Calculated properties

Task: estimate the HSE12 result for Zr₃SiO [Cmcm, No. 63].
Answer: calculated band gap 0.0 eV

Q: What does DFT (r2SCAN) give for TiMo₃ [Fm3̄m, No. 225]?
A: The density is 8.959 g/cm³, the mean distance to the nearest neighbour is 2.724 Å, the lattice constant a is 6.290 Å and the mean distance from the Ti site to its 8 nearest neighbours is 2.724 Å.

Task: estimate the PET-OMat-S (machine-learned potential) result for In₃GaAs₃Bi [R3m, No. 160].
Answer: bulk modulus 44 GPa

Q: What does Stillinger-Weber (force field) give for ordered Cd₀.₅Hg₀.₂₅Zn₀.₂₅Se [Cm, No. 8] (+0.8% isotropic strain within the (001) plane) (remark: without LO-TO splitting)?
A: The top optical phonon is 301 cm⁻¹.

Q: What does DFT (r2SCAN) give for AgAuCuTaTe4 [P222]?
A: The hole mass (harmonic mean over directions) is 0.443 m_e.

Task: estimate the rVV10 result for SbAsTe3 [Cm].
Answer: lowest optical phonon at the zone centre (negative if imaginary) 32.67 cm⁻¹

Task: estimate the DFT-LDA result for PbCdSTe [Cm, No. 8].
Answer: calculated band gap 0.0 eV

Q: What does DFT (r2SCAN) give for In2Ga2N3As [Cm]?
A: The density of states within about 0.4 eV of the Fermi level is 0.103 states/eV per atom.